Task: estimate the PBE+D3(BJ) result for the neutral point defect Vac(Se) (site 1 of 2) in ε-gallium(II) selenide (32-atom cell, Ga-rich).
Answer: formation energy 1.79 eV

Task: estimate the PBE result for the neutral point defect Vac(Ga) (site 1 of 3) in InGa3AlN5 in Cm, monoclinic (30-atom cell, from the pure elements).
Answer: formation energy 6.92 eV

Task: estimate the r2SCAN+rVV10 result for the neutral point defect Vac(Th) (next to 4 Ge and 3 Si) in ordered ThSi0.5Ge0.5 in Pmc21, orthorhombic (32-atom cell, from the pure elements).
Answer: formation energy 3.65 eV

Task: estimate the LDA result for the neutral point defect Ta(W) in TaWSSe3 in P3m1, trigonal (24-atom cell, from the pure elements) (remark: doubtful: it includes the strain energy of another functional's geometry).
Answer: formation energy -0.93 eV

Task: estimate the PBEsol result for the neutral point defect Ti(Zr) (4-fold site) in ordered Zr0.75Ti0.25O2 in I-42m, tetragonal (24-atom cell, from the pure elements).
Answer: formation energy 1.40 eV

Task: estimate the PBE result for the neutral point defect Vac(As) (site 2 of 2) in ordered AlP0.5As0.5 in P3m1, trigonal (32-atom cell, from the pure elements) (remark: doubtful).
Answer: formation energy 3.80 eV

Task: estimate the r2SCAN result for the neutral point defect Vac(N) (next to 4 Ta and 2 W) in TaWN2 in Pmm2, orthorhombic (32-atom cell, from the pure elements).
Answer: formation energy 2.37 eV

Q: What does PBE give for the neutral point defect B(i) in rhombohedral antimony in R-3m, rhombohedral (32-atom cell, from the pure elements)?
A: The formation energy is 2.74 eV.

Q: What does PBE+D3(BJ) give for the neutral point defect Vac(O) in α-stannous oxide (under +0.5% of biaxial strain in the (001) plane, 32-atom cell, O-rich)?
A: The formation energy is 3.86 eV.

Task: estimate the WC result for the neutral point defect Ge(Si) in Ge2SiC in P-4m2, tetragonal (32-atom cell, from the pure elements) (remark: doubtful: it includes the strain energy of another functional's geometry).
Answer: formation energy 0.14 eV

Q: What does MACE-MPA-0 (machine-learned potential) give for the neutral point defect Vac(N) (site 2 of 3) in ordered Hf0.6Zr0.4N in Immm, orthorhombic (30-atom cell, from the pure elements)?
A: The formation energy is 3.15 eV.

Task: estimate the PBE result for the neutral point defect Ge(i) in ordered Ge0.375Si0.625 in P3m1, trigonal (32-atom cell, Si-rich).
Answer: formation energy 2.79 eV

Q: What does PBEsol give for the neutral point defect Vac(Al) in CoCuAl2 in P4/mmm, tetragonal (32-atom cell, from the pure elements)?
A: The formation energy is 2.32 eV.

Task: estimate the PBEsol result for the neutral point defect Vac(O) (site 1 of 3) in BaLaAlO4 in I4mm, tetragonal (35-atom cell, from the pure elements).
Answer: formation energy 6.32 eV

Task: estimate the PBE result for the neutral point defect N(i) in AlB2-type titanium diboride (24-atom cell, Ti-rich).
Answer: formation energy 4.72 eV

Q: What does PBE give for the neutral point defect O(i) in tantalum(V) oxide in Cmmm, orthorhombic (28-atom cell, Ta-rich) (remark: doubtful: it includes the strain energy of another functional's geometry)?
A: The formation energy is 4.99 eV.

Q: What does PBE give for the neutral point defect Cu(S) in copper cobalt sulfide in I41/amd, tetragonal (28-atom cell, from the pure elements)?
A: The formation energy is 1.91 eV.

Q: What does LDA give for the neutral point defect Vac(Si) (site 3 of 3) in ordered Sn0.25Si0.25Ge0.5 in P1, triclinic (24-atom cell, from the pure elements) (remark: doubtful)?
A: The formation energy is 1.12 eV.

Q: What does r2SCAN+D3(BJ) give for the neutral point defect Li(i) in beta-gallium(II) sulfide in P63/mmc, hexagonal (32-atom cell, Ga-rich) (remark: doubtful: it includes the strain energy of another functional's geometry)?
A: The formation energy is -0.32 eV.

Q: What does PBEsol give for the neutral point defect Vac(S) (site 1 of 3) in ordered CdS0.75Se0.25 in P3m1, trigonal (32-atom cell, from the pure elements) (remark: doubtful: it includes the strain energy of another functional's geometry)?
A: The formation energy is 3.05 eV.

Q: What does MACE-MPA-0+D3(BJ) (machine-learned potential) give for a neutral Ge-on-Mg antisite in antifluorite Mg2Ge in Fm-3m (24-atom cell, Ge-rich)?
A: The formation energy is 1.01 eV.

Task: estimate the PBEsol result for the neutral point defect Vac(Zn) in Sr3Zn4Sb4 in C2/m, monoclinic (33-atom cell, from the pure elements).
Answer: formation energy -0.53 eV

Task: estimate the PBE result for the neutral point defect Vac(Al) in LAH in Cmm2, orthorhombic (under +0.75% of biaxial strain in the (110) plane, 48-atom cell, from the pure elements) (remark: doubtful: it includes the strain energy of another functional's geometry).
Answer: formation energy 6.71 eV

Q: What does WC give for the neutral point defect Vac(Ag) in chalcopyrite AIS (32-atom cell, from the pure elements) (remark: doubtful: it includes the strain energy of another functional's geometry)?
A: The formation energy is 1.13 eV.

Q: What does r2SCAN give for a neutral S interstitial in MnS in I-4m2 (32-atom cell, Mn-rich)?
A: The formation energy is 4.61 eV.

Q: What does PW91 give for a neutral Cu interstitial in In4Ga3AlN8 in Cm (32-atom cell, from the pure elements) (remark: doubtful: it includes the strain energy of another functional's geometry)?
A: The formation energy is 3.99 eV.

Task: estimate the PET-MAD-S 1.6 (machine-learned potential) result for a neutral Se vacancy in SnZnSeTe in R3m (28-atom cell, from the pure elements) (remark: doubtful: it includes the strain energy of another functional's geometry).
Answer: formation energy 2.42 eV

Q: What does PET-OMAD-S (machine-learned potential) give for the neutral point defect Vac(Os) in pyrite-type osmium diselenide (24-atom cell, Os-rich)?
A: The formation energy is 1.06 eV.

Task: estimate the MACE-MPA-0 (machine-learned potential) result for the neutral point defect H(i) in rock salt lead(II) telluride (32-atom cell, Te-rich).
Answer: formation energy 0.94 eV

Task: estimate the PBEsol result for a neutral In vacancy in Sc2InAlN4 in Pmm2 (32-atom cell, from the pure elements) (remark: doubtful).
Answer: formation energy 4.62 eV

Task: estimate the LDA result for the neutral point defect Ti(Ta) in TiTaCo3Al3 in P-4m2, tetragonal (32-atom cell, from the pure elements) (remark: doubtful: it includes the strain energy of another functional's geometry).
Answer: formation energy -0.72 eV

Task: estimate the LDA result for the neutral point defect S(Pt) (next to 2 S and 4 Se) in TiPt3SSe7 in Pm, monoclinic (24-atom cell, from the pure elements) (remark: doubtful: it includes the strain energy of another functional's geometry).
Answer: formation energy 1.81 eV